DFT results

interface of Hg0.625Zn0.375S0.8125Te0.1875 with Cd0.9375Zn0.0625S on Cd0.9375Zn0.0625S(110) / HSE06 with spin–orbit coupling / CBO (Cd0.9375Zn0.0625S − Hg0.625Zn0.375S0.8125Te0.1875): 0.499 eV / VBO (Hg0.625Zn0.375S0.8125Te0.1875 − Cd0.9375Zn0.0625S): 0.762 eV / theoretical band gap Eg of Hg0.625Zn0.375S0.8125Te0.1875: 0.887 eV / theoretical band gap Eg of Cd0.9375Zn0.0625S: 2.15 eV
interface of Ga0.4375In0.5625As with In0.4375Al0.5625As0.625P0.375 on InP(001) / HSE06 with spin–orbit coupling / CBO (In0.4375Al0.5625As0.625P0.375 − Ga0.4375In0.5625As): 0.785 eV / VBO (Ga0.4375In0.5625As − In0.4375Al0.5625As0.625P0.375): 0.380 eV / theoretical band gap Eg of Ga0.4375In0.5625As: 0.601 eV / theoretical band gap Eg of In0.4375Al0.5625As0.625P0.375: 1.77 eV
In0.5Ga0.5As/AlAs0.625Sb0.375 on InP(001) / HSE06 with spin–orbit coupling / CBO (AlAs0.625Sb0.375 − In0.5Ga0.5As): 0.775 eV / VBO (In0.5Ga0.5As − AlAs0.625Sb0.375): 0.0960 eV / theoretical band gap Eg of In0.5Ga0.5As: 0.652 eV / theoretical band gap Eg of AlAs0.625Sb0.375: 1.52 eV
interface of PbTiO3 with NaSbO3 on Ca0.5Pb0.5Zr0.5Ge0.5O3(001) / a dielectric-dependent hybrid with spin–orbit coupling (remark: this method failed a lab check: barrier for electrons) / CBO (NaSbO3 − PbTiO3): -1.16 eV
interface of Ga0.5625In0.4375As with Al0.8125In0.1875P on GaAs(001) / HSE06 with spin–orbit coupling / CBO (Al0.8125In0.1875P − Ga0.5625In0.4375As): 0.244 eV / VBO (Ga0.5625In0.4375As − Al0.8125In0.1875P): 1.01 eV / theoretical band gap Eg of Ga0.5625In0.4375As: 0.784 eV / theoretical band gap Eg of Al0.8125In0.1875P: 2.04 eV
In0.3125Ga0.6875As/In0.25Al0.75As0.75P0.25 on In0.25Ga0.75As(001) / HSE06 with spin–orbit coupling / CBO (In0.25Al0.75As0.75P0.25 − In0.3125Ga0.6875As): 0.570 eV / VBO (In0.3125Ga0.6875As − In0.25Al0.75As0.75P0.25): 0.500 eV / theoretical band gap Eg of In0.3125Ga0.6875As: 0.809 eV / theoretical band gap Eg of In0.25Al0.75As0.75P0.25: 1.88 eV
β-Al0.5In0.25Ga1.25O3/β-Al1.5In0.25Ga0.25O3 on β-Al0.5Ga1.5O3(−201) / a dielectric-dependent hybrid with spin–orbit coupling / CBO (β-Al1.5In0.25Ga0.25O3 − β-Al0.5In0.25Ga1.25O3): 0.752 eV / theoretical band gap Eg of β-Al0.5In0.25Ga1.25O3: 5.24 eV / theoretical band gap Eg of β-Al1.5In0.25Ga0.25O3: 6.34 eV
interface of Mg0.8125Hg0.1875S with Zn0.375Mg0.625S0.1875Se0.75Te0.0625 on Zn0.625Cd0.375Se(001) / HSE06 with spin–orbit coupling / CBO (Zn0.375Mg0.625S0.1875Se0.75Te0.0625 − Mg0.8125Hg0.1875S): 0.362 eV / VBO (Mg0.8125Hg0.1875S − Zn0.375Mg0.625S0.1875Se0.75Te0.0625): -0.635 eV / theoretical band gap Eg of Mg0.8125Hg0.1875S: 3.10 eV / theoretical band gap Eg of Zn0.375Mg0.625S0.1875Se0.75Te0.0625: 2.83 eV
interface of GaSb0.4375As0.5625 with In0.5625Ga0.4375As0.8125Sb0.1875 on InP(001) / HSE06 with spin–orbit coupling / CBO (In0.5625Ga0.4375As0.8125Sb0.1875 − GaSb0.4375As0.5625): -0.383 eV / VBO (GaSb0.4375As0.5625 − In0.5625Ga0.4375As0.8125Sb0.1875): 0.0999 eV / theoretical band gap Eg of GaSb0.4375As0.5625: 0.690 eV / theoretical band gap Eg of In0.5625Ga0.4375As0.8125Sb0.1875: 0.407 eV
InAs0.3125P0.6875/In0.75Al0.25P on InP(001) / HSE06 with spin–orbit coupling / CBO (In0.75Al0.25P − InAs0.3125P0.6875): 0.479 eV / VBO (InAs0.3125P0.6875 − In0.75Al0.25P): 0.260 eV / theoretical band gap Eg of InAs0.3125P0.6875: 1.02 eV / theoretical band gap Eg of In0.75Al0.25P: 1.76 eV
interface of Ga0.875In0.125As with Al0.4375In0.5625P on GaAs(001) / HSE06 with spin–orbit coupling / CBO (Al0.4375In0.5625P − Ga0.875In0.125As): 0.372 eV / VBO (Ga0.875In0.125As − Al0.4375In0.5625P): 0.742 eV / theoretical band gap Eg of Ga0.875In0.125As: 1.09 eV / theoretical band gap Eg of Al0.4375In0.5625P: 2.20 eV
Si0.5Ge0.375Sn0.125/Ge on Si0.25Ge0.75(001) / HSE06 with spin–orbit coupling / CBO (Ge − Si0.5Ge0.375Sn0.125): 0.146 eV / VBO (Si0.5Ge0.375Sn0.125 − Ge): -0.251 eV / theoretical band gap Eg of Si0.5Ge0.375Sn0.125: 0.809 eV / theoretical band gap Eg of Ge: 0.704 eV
interface of MgS with ZnTe0.6875S0.3125 on GaAs(110) / HSE06 with spin–orbit coupling / CBO (ZnTe0.6875S0.3125 − MgS): -0.130 eV / VBO (MgS − ZnTe0.6875S0.3125): -2.53 eV / theoretical band gap Eg of MgS: 4.53 eV / theoretical band gap Eg of ZnTe0.6875S0.3125: 1.87 eV
Al0.875Ga0.125N/AlN on AlN(10−10) / HSE06 with spin–orbit coupling / CBO (AlN − Al0.875Ga0.125N): 0.234 eV / theoretical band gap Eg of Al0.875Ga0.125N: 5.30 eV / theoretical band gap Eg of AlN: 5.64 eV
Zn0.1875Cd0.8125Se/Zn0.1875Mg0.8125Se on Zn0.375Cd0.625Se(001) / HSE06 with spin–orbit coupling / CBO (Zn0.1875Mg0.8125Se − Zn0.1875Cd0.8125Se): 1.04 eV / VBO (Zn0.1875Cd0.8125Se − Zn0.1875Mg0.8125Se): 0.653 eV / theoretical band gap Eg of Zn0.1875Cd0.8125Se: 1.47 eV / theoretical band gap Eg of Zn0.1875Mg0.8125Se: 3.16 eV
interface of In0.4375Ga0.5625As0.6875Sb0.3125 with AlAs on In0.25Al0.75As(001) / HSE06 with spin–orbit coupling / CBO (AlAs − In0.4375Ga0.5625As0.6875Sb0.3125): 0.376 eV / VBO (In0.4375Ga0.5625As0.6875Sb0.3125 − AlAs): 1.04 eV / theoretical band gap Eg of In0.4375Ga0.5625As0.6875Sb0.3125: 0.413 eV / theoretical band gap Eg of AlAs: 1.82 eV
MgS0.25Te0.75/MgSe0.625Te0.375 on GaSb(110) / HSE06 with spin–orbit coupling / CBO (MgSe0.625Te0.375 − MgS0.25Te0.75): -0.241 eV / VBO (MgS0.25Te0.75 − MgSe0.625Te0.375): 0.302 eV / theoretical band gap Eg of MgS0.25Te0.75: 2.78 eV / theoretical band gap Eg of MgSe0.625Te0.375: 2.84 eV
interface of β-In0.25Al0.75GaO3 with β-Ga0.5Al1.5O3 on β-AlGaO3(−201) / a dielectric-dependent hybrid with spin–orbit coupling / CBO (β-Ga0.5Al1.5O3 − β-In0.25Al0.75GaO3): 0.784 eV / theoretical band gap Eg of β-In0.25Al0.75GaO3: 5.64 eV / theoretical band gap Eg of β-Ga0.5Al1.5O3: 6.93 eV
interface of Zn0.5625Hg0.4375Te with Hg0.375Cd0.625S0.25Te0.75 on CdTe(110) / HSE06 with spin–orbit coupling / CBO (Hg0.375Cd0.625S0.25Te0.75 − Zn0.5625Hg0.4375Te): -0.255 eV / VBO (Zn0.5625Hg0.4375Te − Hg0.375Cd0.625S0.25Te0.75): 0.148 eV / theoretical band gap Eg of Zn0.5625Hg0.4375Te: 0.485 eV / theoretical band gap Eg of Hg0.375Cd0.625S0.25Te0.75: 0.378 eV
interface of GaN with AlN on Al0.6875Ga0.3125N(10−10) / HSE06 with spin–orbit coupling / CBO (AlN − GaN): 1.21 eV / theoretical band gap Eg of GaN: 3.41 eV / theoretical band gap Eg of AlN: 5.55 eV; vs observed: the interface of AlN with GaN: conduction band offset = 1.75 eV (in size, approximate value)
interface of PbGeO3 with NaSbO3 on La0.5Y0.5GaO3(001) / a dielectric-dependent hybrid with spin–orbit coupling (remark: this method failed a lab check: barrier for electrons) / CBO (NaSbO3 − PbGeO3): 1.14 eV
In0.25Ga0.75As0.3125P0.6875/In0.125Al0.875As0.125P0.875 on GaAs(001) / HSE06 with spin–orbit coupling / CBO (In0.125Al0.875As0.125P0.875 − In0.25Ga0.75As0.3125P0.6875): -0.295 eV / VBO (In0.25Ga0.75As0.3125P0.6875 − In0.125Al0.875As0.125P0.875): 0.520 eV / theoretical band gap Eg of In0.25Ga0.75As0.3125P0.6875: 1.71 eV / theoretical band gap Eg of In0.125Al0.875As0.125P0.875: 1.93 eV
interface of Ge0.8125Si0.1875 with Si on Si(110) / HSE06 with spin–orbit coupling / CBO (Si − Ge0.8125Si0.1875): -0.134 eV / VBO (Ge0.8125Si0.1875 − Si): 0.875 eV / theoretical band gap Eg of Ge0.8125Si0.1875: 0.381 eV / theoretical band gap Eg of Si: 1.12 eV
Ge/MgS0.9375Te0.0625 on GaAs(110) / HSE06 with spin–orbit coupling (remark: this method failed a lab check: barrier for electrons) / CBO (MgS0.9375Te0.0625 − Ge): 0.473 eV